At the r2SCAN level, BiAuLa (331) in F-43m shows a surface energy of 0.57 J/m².
At the PBE level, Tc4AcSi2 (010) in Cmmm (alternative slab cut) shows a surface energy of 1.40 J/m².
According to r2SCAN, magnesia (10-10) in P6_3/mmc has a surface energy of 1.55 J/m². When MgO (Fm-3m) is measured, the mean surface energy is 1.2 J/m² (approximate experimental value).
According to r2SCAN, PtSi53 (311) in F-43m has a surface energy of 1.62 J/m².
According to r²SCAN+rVV10, silicon nitride imide (111) in Cmc2_1 has a surface energy of 2.28 J/m².
At the r²SCAN+rVV10 level, the (001) surface of Cs2Ru3Ir3P5 in I-4m2 shows a surface energy of 0.53 J/m².
According to PBE, Ta3NaN4 (01-12) in P-3m1 has a surface energy of 1.16 J/m².
According to r²SCAN+rVV10, SnGeSeS (011) in P2_1/m has a surface energy of 0.38 J/m².
At the r2SCAN level, GaAcSi (100) in P2_13 shows a surface energy of 0.91 J/m².
According to r2SCAN, GaAuHf (10-12) in P-6m2 has a surface energy of 1.66 J/m².
At the r²SCAN+rVV10 level, GaTc2W (111) in Fm-3m shows a surface energy of 3.33 J/m².
At the r²SCAN+rVV10 level, PdRb2Te2 (100) in Immm shows a surface energy of 0.44 J/m².
At the r²SCAN+rVV10 level, BiZnBaSb (114) in I4/mmm shows a surface energy of 0.67 J/m².
According to r²SCAN+rVV10, the (011) surface of KCaI3 in Cmcm has a surface energy of 0.27 J/m².
At the PBE level, the (0001) surface of LaYRu4 in P-3m1 (another cut) shows a surface energy of 1.26 J/m².
At the r²SCAN+rVV10 level, Rh3AcB (111) in Pm-3m shows a surface energy of 1.94 J/m².
According to PBE, Co3Cr (111) in Pm-3m (ISPIN = 1) has a surface energy of 2.53 J/m².
At the r2SCAN level, AlRu2Y2 (111) in Cmmm shows a surface energy of 1.07 J/m².
According to r2SCAN, SnCa2SrO (110) in P4/mmm (alternative slab cut) has a surface energy of 1.25 J/m².
At the r²SCAN+rVV10 level, GaRuY2 (001) in P4/mmm shows a surface energy of 1.47 J/m².
At the r²SCAN+rVV10 level, the (100) surface of LaYbBiTe in F-43m shows a surface energy of 0.57 J/m².
According to PBE, Al2Ag2Ba (114) in I4/mmm has a surface energy of 0.71 J/m².
At the r²SCAN+rVV10 level, Hf2CsN3 (0001) in P6_3/mmc (alternative slab cut) (remark: may be polar) shows a surface energy of 2.02 J/m².
According to r²SCAN+rVV10, the (20-1) surface of ZrTeSe in C2/m has a surface energy of 0.25 J/m².